First-principles data

AlB2-type YB₂ (P6/mmm), yttrium-site platinum (Pt(Y)), 1 in every 18 substituted
functional: r2SCAN
density of states within about 0.4 eV of the Fermi energy: 0.280 states/eV per atom

tetragonal Sn₇Ir₅ (I4mm), tin-site bismuth (Bi(Sn)) (site 1 of 3), 1 in every 21 substituted
functional: LDA
density of states within about 0.4 eV of the Fermi energy: 0.368 states/eV per atom

Au3O2 (R-3m)
functional: AM05
density of states within about 0.4 eV of the Fermi energy: 0.440 states/eV per atom

trigonal Ge₂Si₅C₅ (P3m1)
functional: PBEsol
density of states within about 0.4 eV of the Fermi energy: 0.127 states/eV per atom

hexagonal Ga₉Co₂Sr (P6/mmm), cobalt-site palladium (Pd(Co)), 1 in every 4 substituted
functional: rVV10
density of states within about 0.4 eV of the Fermi energy: 0.302 states/eV per atom

cubic Cu₃SbSe₄ (P-43m)
functional: HSE06
density of states within about 0.4 eV of the Fermi energy: 0.190 states/eV per atom

B2 AlCo (Pm-3m), aluminum-site scandium (Sc(Al)), 1 in every 16 substituted
functional: r2SCAN
density of states within about 0.4 eV of the Fermi energy: 0.441 states/eV per atom

monoclinic Ca₃La₆BC₂Sn₃ (C2/m)
functional: r2SCAN
density of states within about 0.4 eV of the Fermi energy: 0.435 states/eV per atom
enthalpy of mixing ΔH_mix from the P4/mmm end members CaLa₂CSn and CaLa₂BSn: 9.031 meV/atom

LaPd2Al4Si (P4/nmm), neutral Si vacancy, 32-atom cell
functional: PBEsol
density of states within about 0.4 eV of the Fermi energy: 0.392 states/eV per atom

Ca5As3 (P63/mcm), Ta substituting for Ca (14-fold site), 1 in 20
functional: vdW-DF-cx
density of states within about 0.4 eV of the Fermi energy: 0.407 states/eV per atom

CrMnIrSi (F-43m), Sn substituting for Si, 1 in 8
functional: r2SCAN+rVV10
density of states within about 0.4 eV of the Fermi energy: 0.383 states/eV per atom
spin polarisation in the vicinity of the Fermi level: 45.01 %
total spin moment ms of the cell: 63.98 μ_B
max. atomic spin moment ms: 3.992 μ_B

rhombohedral YLaSbTe (R3m), neutral vacancy on the yttrium sublattice (V(Y)), 28-atom supercell
functional: PBEsol
density of states within about 0.4 eV of the Fermi energy: 0.349 states/eV per atom

hexagonal Mg₇Sb (P-6m2), magnesium-site silver (Ag(Mg)) (site 2 of 3), 1 in every 42 substituted
functional: mBEEF
remark: doubtful
density of states within about 0.4 eV of the Fermi energy: 0.356 states/eV per atom

V4C2PS (P-6m2), neutral V vacancy (site 1 of 2), 32-atom cell
functional: HSEsol
density of states within about 0.4 eV of the Fermi energy: 0.359 states/eV per atom

monoclinic WP₂
functional: optB88-vdW
density of states within about 0.4 eV of the Fermi energy: 0.330 states/eV per atom

tetragonal V₈TiZr₃N₄ (I4mm)
functional: SG4
density of states within about 0.4 eV of the Fermi energy: 0.830 states/eV per atom
enthalpy of mixing ΔH_mix from the P4/nmm end members TiV₂N and ZrV₂N: 21.41 meV/atom